{"formula": "unimolecular decomposition of ReO2F3(g) to ReOF3(g) and O(g)", "xc": "r2SCAN-D4//ωB97X-D3(BJ)", "remark": "not checked against measurements", "BDE at 0 K [eV]": 6.16}